| crystal | symmetry | case | functional | remark | result |
|---|---|---|---|---|---|
| reaction Ti(N(CH3)2)2Cl2* → Ti(N(CH3)2)Cl2* + N(CH3)2* on Al-terminated Al3Ti(110) precovered with 7.1 CH3 per nm² | - | supercell area of 1.4 nm² | harmonic transition-state theory on r²SCAN+rVV10//rev-vdW-DF2 | the same calculation in rev-vdW-DF2 missed its lab check on clean surfaces' barriers; an adsorbed state may be short-lived; the layer has a lower arrangement that the search missed; the layer rearranges into a higher form than its reference, and a lower one may exist; the search may have missed a lower arrangement of the layer; the layer is metastable; only an estimate, as no saddle converged; may be too fast, as any rise to the separated fragments isn't counted | log₁₀ of the forward rate constant k$_f$ (s⁻¹) at 200 °C -22.1; log₁₀ of the forward rate constant k$_f$ (s⁻¹) at 300 °C -16.6; log₁₀ of the forward rate constant k$_f$ (s⁻¹) at 400 °C -12.7 |
| monoclinic hafnium oxide | P2$_1$/c, no. 14 | scandium–nitrogen defect pair (Sc$_{Hf}$–N$_{O}$), charge +1, spin 1/2, on the O site with 3 Hf at a mean 2.08 Å, about C1 symmetry, nucleus: Hf with 7 O at 2.07 to 2.26 Å, 3.1 Å from the atom with the most spin | HSE | - | net unpaired spin inside the atomic Voronoi polyhedron 0.006 electrons; site-projected net spin of p character (PAW sphere) 0.001 electrons; d-orbital spin population in the atom's PAW sphere 0.005 electrons |
| slab of AlN(0001) passivated with OH on ¾ of its uppermost Al atoms and H$_2$O on the remaining ¼, at an added HCl coverage of 2.0 per nm² | - | 1.00 nm² supercell | r²SCAN+rVV10 | a rebuilt layer, which a real surface needn't reach; the polar slab has an unscreened field; the starting surface has a lower form | average Bader charge on added H atoms coordinated to 1 N 0.41 e; d(H-N), mean for added H bonded to 1 N 1.032 Å |
| HfZrO4 | P21 | S on O's site, an ordered alloy, on the 2a site with 2 Zr + 1 Hf + 1 O neighbours at a mean 2.21 Å | DD-RSH-CAM | a further charge may be stable; a charge may not be stable | highest stable charge state 6 e |
| gaseous BMe | - | name: methylboron | binary-encounter-Bethe (BEB) theory on G0W0 levels//ωB97X-D3(BJ) | not checked against measurements | rate coefficient for ionization by electron impact (Maxwell–Boltzmann distribution, k_BT_e = 2 eV) 2.8e-16 m³/s; rate coefficient for ionization by electron impact (Maxwell–Boltzmann distribution, k_BT_e = 3 eV) 1.8e-15 m³/s; rate coefficient for ionization by electron impact (Maxwell–Boltzmann distribution, k_BT_e = 5 eV) 9.5e-15 m³/s; rate coefficient for ionization by electron impact (Maxwell–Boltzmann distribution, k_BT_e = 10 eV) 4.3e-14 m³/s |
| amorphous InGaZnO4 | - | O atom (neighbours Ga at 1.90 Å (which has 4 O), Zn at 2.00 Å (4 O), Zn at 2.06 Å (3 O), Zn at 2.10 Å (4 O); 3.1 Å from the defect) at an O vacancy holding one H (charge 0; as H on metal; the missing O was bonded to 3 In and 1 Zn; nearest metals Zn at 1.8 Å, In at 1.9 Å, In at 2.3 Å, In at 2.3 Å and Ga at 3.5 Å) | LAK on r²SCAN geometries | not checked against measurements; a learned potential made the glass; it may ionize in a larger cell; this form is never the stable one in HSE06 | A$_{iso}$(¹⁷O) -83.0 MHz; smallest-magnitude ¹⁷O A-tensor principal component -77.7 MHz; intermediate-magnitude principal value of the ¹⁷O hyperfine tensor -77.8 MHz; ¹⁷O hyperfine principal value (largest in magnitude) -93.4 MHz |
| reaction RuO(EtCp)* → RuO* + (EtCp)* on Ru(10-11) | - | - | harmonic transition-state theory on RPBE//rev-vdW-DF2 | DFT didn't follow the whole path | log₁₀ of the forward rate constant k$_f$ (s⁻¹) at 200 °C -7.1; log₁₀ of the forward rate constant k$_f$ (s⁻¹) at 300 °C -3.8; log₁₀ of the forward rate constant k$_f$ (s⁻¹) at 400 °C -1.5; log10 of the backward rate constant in site⁻¹ s⁻¹ at 300 °C and unit coverages -0.4 |
| 3C-SiC | F-43m | B on C's site next to interstitial H, 3C polytype, charge +1, spin 1/2, about C2v symmetry, nucleus: Si with 3 C at 1.87 to 1.88 Å and 1 B at 2.01 Å, 2.01 Å from the atom with the most spin, mean of 2 alike | HSE | probably depends on the cell's size; the isotropic part lacks core polarization | weakest principal silicon-29 hyperfine coupling -13.7 MHz; ²⁹Si principal hyperfine coupling constant (intermediate in magnitude) 20.4 MHz; ²⁹Si A-tensor eigenvalue of greatest magnitude 21.6 MHz |